{"compound": "Sr4RhAg (010)", "space_group": "#15", "system": "14.4 Å film", "method": "DFT-PBEsol", "vacuum work function [eV]": 2.7}
{"compound": "WPt3Cu2 (110)", "space_group": "#123", "system": "3.9 Å film", "method": "DFT (LDA)", "vacuum work function [eV]": 5.2}
{"compound": "MoRu2Al (110)", "space_group": "#123", "system": "8.4 Å film", "method": "DFT (LDA)", "vacuum work function [eV]": 5.0}
{"compound": "Au2Al", "system": "(110) thin film, about 10 Å thick, with Cu for the outermost Au", "method": "DFT-HSE06", "vacuum work function [eV]": 4.5}
{"compound": "VPd6Cu5 (010)", "space_group": "#65", "system": "5.8 Å film", "method": "DFT-r2SCAN", "vacuum work function [eV]": 4.6}
{"compound": "NiCu2Al (100)", "space_group": "#119", "system": "3.6 Å film", "method": "MS-PBEl", "vacuum work function [eV]": 4.3}
{"compound": "PtPd8As2 (110)", "space_group": "#12", "system": "7.7 Å film", "method": "r2SCAN+SOC", "vacuum work function [eV]": 4.6}
{"compound": "SnWMoS6", "system": "neutral S vacancy (next to 1 Mo and 2 Sn) in a sheet, 27-atom cell", "method": "LAK", "remark": "doubtful", "vacuum work function [eV]": 5.3}
{"compound": "Y2PdGa (110)", "space_group": "#225", "system": "12.4 Å film", "method": "DFT (LDA)", "vacuum work function [eV]": 3.6}
{"compound": "CaCu9Cd2", "space_group": "P4/mbm", "system": "(100) surface, 4.1 Å film", "method": "r2SCAN+SOC", "vacuum work function [eV]": 4.4}
{"compound": "Ti4BiN2S (11-20)", "space_group": "#187", "system": "6.4 Å film", "method": "WC", "vacuum work function [eV]": 3.5}
{"compound": "Ni2HfGe2 (100)", "space_group": "#139", "system": "7.6 Å film", "method": "DFT-r2SCAN", "vacuum work function [eV]": 4.6}
{"compound": "cobalt(II) selenide", "space_group": "#166", "system": "two-dimensional (2D) nanosheet, 4 layers", "method": "DFT-r2SCAN", "vacuum work function [eV]": 4.5}
{"compound": "BaAu2Sn (10-10)", "space_group": "#166", "system": "8.2 Å film", "method": "DFT-r2SCAN", "vacuum work function [eV]": 3.3}
{"compound": "NbW3Mo6", "space_group": "P21/m", "system": "(010) surface, 4.4 Å film", "method": "DFT-PBEsol", "vacuum work function [eV]": 4.5}
{"compound": "ZrNi2Si", "system": "(10-10) thin film, about 10 Å thick (on the ordered crystal's own axes)", "method": "DFT-PBEsol", "vacuum work function [eV]": 3.7}
{"compound": "ScGe2", "space_group": "Cmcm", "system": "(001) surface, 7.6 Å film", "method": "r2SCAN+SOC", "vacuum work function [eV]": 4.2}
{"compound": "CaCu4Zn4 (101)", "space_group": "#87", "system": "11.4 Å film", "method": "DFT-HSE06", "vacuum work function [eV]": 4.0}
{"compound": "TiNiCuAl (110)", "space_group": "#216", "system": "6.2 Å film", "method": "DFT-HSE06", "vacuum work function [eV]": 4.3}
{"compound": "AgCuAu2Sn2", "space_group": "Cmme", "system": "(010) surface, 6.6 Å film", "method": "DFT-HSE06", "remark": "doubtful", "vacuum work function [eV]": 4.4}
{"compound": "Pd2InGa", "space_group": "P4/mmm", "system": "(110) surface, 4.3 Å film", "method": "MVS", "vacuum work function [eV]": 4.6}
{"compound": "Ba3Ge4 (100)", "space_group": "#71", "system": "10.6 Å film", "method": "DFT-r2SCAN", "vacuum work function [eV]": 2.5}
{"compound": "MnGeSe4", "space_group": "#10", "system": "two-dimensional (2D) nanosheet, 1 layer", "method": "DFT-HSE06", "vacuum work function [eV]": 5.7}
{"compound": "TiNb2Ru3 (101)", "space_group": "#123", "system": "11.6 Å film", "method": "DFT-r2SCAN", "vacuum work function [eV]": 4.1}
{"compound": "In2Ga3As2Sb3 (100)", "space_group": "#44", "system": "6.5 Å film", "method": "DFT-PBEsol", "remark": "doubtful", "vacuum work function [eV]": 4.6}
{"compound": "TiNiCu2", "system": "(001) thin film, about 10 Å thick ({001} on the underlying tetragonal axes)", "method": "optB86b-vdW", "vacuum work function [eV]": 4.9}
{"compound": "Ca2LaAg2Ge2 (11-20)", "space_group": "#166", "system": "6.8 Å film", "method": "DFT-HSE06", "vacuum work function [eV]": 3.3}
{"compound": "Ti4CO5", "space_group": "C2/m", "system": "(100) surface, 12.2 Å film", "method": "DFT-r2SCAN", "vacuum work function [eV]": 3.3}
{"compound": "BaAg5Ga2 (010)", "space_group": "#71", "system": "11.3 Å film", "method": "DFT-PBEsol", "vacuum work function [eV]": 3.7}
{"compound": "Sc4GeS3 (100)", "space_group": "#139", "system": "10.5 Å film", "method": "DFT-HSE06", "remark": "doubtful", "vacuum work function [eV]": 3.0}
{"compound": "layered perovskite distrontium ruthenate (001)", "system": "19.0 Å film", "method": "vdW-DF-cx", "vacuum work function [eV]": 2.2}
{"compound": "indium(III) chloride", "system": "substitutional Zn on the In site in a sheet, 1 in 8", "method": "DFT-PBEsol", "vacuum work function [eV]": 8.0}